Within HSE06 hybrid DFT, O vacancy decorated with 2 H atoms near the amorphous HfO2/amorphous Al2O3 interface (0.1 Å into the amorphous Al2O3 from interface 1) (remark: one site in one model; a lower structure may be missing; the passivant doesn't stay bonded at the defect; binding against interstitial H probably comes from the glass's unlike sites, not an attraction; includes a wider rearrangement of the stack; not checked against measurements) is found to have a H binding energy, positive when bound, referenced to 2 separate H_i 4.6 Å into a-Al2O3, EF at mid-gap of a-HfO2 of 0.45 eV.